[GGA-PBE] RhZn₂ (Cmcm): crystal density = 9.28 g/cm³, energy above the lowest-energy combination of other phases = -36 meV atom⁻¹, cohesive energy = 3.02 eV/atom, density of states at the Fermi level = 0.23 per eV per atom
[r2SCAN+U+rVV10] KFeCl₄ (C2): crystal density = 2.38 g/cm³, energy above the lowest-energy combination of other phases = 30 meV atom⁻¹
[r²SCAN] BaCa₂F₆ (I4/mmm): crystal density = 3.98 g/cm³, energy above the lowest-energy combination of other phases = 53 meV atom⁻¹, cohesive energy = 5.43 eV/atom
[r²SCAN] RbBiF₆ (Fm3̄m): crystal density = 3.08 g/cm³, energy above the lowest-energy combination of other phases = 34 meV atom⁻¹, cohesive energy = 3.40 eV/atom
[r2SCAN+U+rVV10] KVBr2F2 (P4/mmm): crystal density = 3.62 g/cm³, energy above the lowest-energy combination of other phases = 23 meV atom⁻¹
[rev-vdW-DF2] TlTaBr6 (F-43m): crystal density = 5.18 g/cm³, energy above the lowest-energy combination of other phases = 30 meV atom⁻¹
[r²SCAN] BaCaB4O8 (P2): crystal density = 3.31 g/cm³, energy above the lowest-energy combination of other phases = 40 meV atom⁻¹, cohesive energy = 6.57 eV/atom
[r²SCAN] RbZnAs (P6₃/mmc): crystal density = 4.41 g/cm³, energy above the lowest-energy combination of other phases = -88 meV atom⁻¹, cohesive energy = 2.27 eV/atom
[r²SCAN] Cs₂KScF₆ (Fm3̄m): crystal density = 3.99 g/cm³, energy above the lowest-energy combination of other phases = -42 meV atom⁻¹, cohesive energy = 4.75 eV/atom
[r²SCAN] Heusler Fe₂TiAl: crystal density = 6.38 g/cm³, energy above the lowest-energy combination of other phases = 43 meV atom⁻¹, density of states at the Fermi level = 0.78 per eV per atom
[GGA-PBE] SrPtAl₂ (Cmcm): crystal density = 6.20 g/cm³, energy above the lowest-energy combination of other phases = -54 meV atom⁻¹, cohesive energy = 4.31 eV/atom, density of states at the Fermi level = 0.47 per eV per atom
[GGA-PBE] ScPt₂Ag (Fm3̄m): crystal density = 13.14 g/cm³, energy above the lowest-energy combination of other phases = 143 meV atom⁻¹, cohesive energy = 5.12 eV/atom, density of states at the Fermi level = 0.56 per eV per atom
[r²SCAN] LiZrAs₂ (P4/nmm): crystal density = 5.82 g/cm³, cohesive energy = 4.18 eV/atom, density of states at the Fermi level = 0.32 per eV per atom
[r²SCAN] Ra₃BaO₄ (P6₃/mmc): crystal density = 8.00 g/cm³, energy above the lowest-energy combination of other phases = 19 meV atom⁻¹, cohesive energy = 4.77 eV/atom
[r2SCAN+U] MnCrGeO₆ (Pnc2): crystal density = 5.52 g/cm³, energy above the lowest-energy combination of other phases = 53 meV atom⁻¹
[r²SCAN] CaMgRhH₅ (P4/nmm): crystal density = 3.52 g/cm³, cohesive energy = 3.15 eV/atom
[r²SCAN] V₂MnSi₆ (C222): crystal density = 4.96 g/cm³, energy above the lowest-energy combination of other phases = 16 meV atom⁻¹, cohesive energy = 4.88 eV/atom, density of states at the Fermi level = 0.24 per eV per atom
[optB86b-vdW] K₂SeBr₆ (P3̄): crystal density = 3.72 g/cm³
[r²SCAN] La8Ge3I8 (P-3m1): crystal density = 5.07 g/cm³, energy above the lowest-energy combination of other phases = 86 meV atom⁻¹, cohesive energy = 4.23 eV/atom, density of states at the Fermi level = 0.46 per eV per atom
[r2SCAN+U] NbVO₃(OH) (Cc): crystal density = 4.82 g/cm³, energy above the lowest-energy combination of other phases = 42 meV atom⁻¹
[r²SCAN] URe₄B₄ (P4₂/nmc): crystal density = 15.80 g/cm³, energy above the lowest-energy combination of other phases = 188 meV atom⁻¹, cohesive energy = 6.94 eV/atom, density of states at the Fermi level = 0.57 per eV per atom
[r2SCAN+rVV10] CaI₂ (I4₁/amd): crystal density = 3.94 g/cm³, energy above the lowest-energy combination of other phases = 57 meV atom⁻¹, cohesive energy = 3.50 eV/atom; vs lab value: CaI2 (P-3m1): cohesive energy = 221.3 kcal/mol; CaI2 (hexagonal, P-3m1): density = 3.96 g/cm³
[r²SCAN] CsKZnTe₂ (I4mm): crystal density = 3.24 g/cm³, energy above the lowest-energy combination of other phases = 150 meV atom⁻¹, cohesive energy = 2.43 eV/atom
[r2SCAN+U] Li₅Cr₃O₈ (P4₃2₁2): crystal density = 3.91 g/cm³, energy above the lowest-energy combination of other phases = 21 meV atom⁻¹
[r2SCAN+U] cubic CaMn₇O₁₂: crystal density = 5.08 g/cm³, energy above the lowest-energy combination of other phases = -6 meV atom⁻¹, density of states at the Fermi level = 0.12 per eV per atom
[r²SCAN] InAlTeO₆ (P2): crystal density = 6.15 g/cm³, cohesive energy = 4.72 eV/atom
[GGA-PBE] Pt₅InAs (P4/mmm): crystal density = 16.42 g/cm³, cohesive energy = 5.04 eV/atom, density of states at the Fermi level = 0.15 per eV per atom
[r²SCAN] Na6HgO3 (R-3m): crystal density = 3.93 g/cm³, energy above the lowest-energy combination of other phases = 56 meV atom⁻¹
[r2SCAN+U] Cs₃NiO₂(O₂)₂ (P1̄): crystal density = 4.06 g/cm³, energy above the lowest-energy combination of other phases = 23 meV atom⁻¹
[GGA-PBE] KBiMn₂O₆ (Ima2): crystal density = 5.95 g/cm³, energy above the lowest-energy combination of other phases = 188 meV atom⁻¹, cohesive energy = 4.42 eV/atom, density of states at the Fermi level = 0.49 per eV per atom
[GGA-PBE] YB₁₂ (Fm3̄m): crystal density = 3.45 g/cm³, energy above the lowest-energy combination of other phases = -19 meV atom⁻¹, cohesive energy = 6.34 eV/atom, density of states at the Fermi level = 0.08 per eV per atom; vs lab value: density = 3.44 g/cm³ (cubic, theoretical density)
[rev-vdW-DF2] La₂AsP₂ (P4/nmm): crystal density = 5.54 g/cm³, density of states at the Fermi level = 0.531 per eV per atom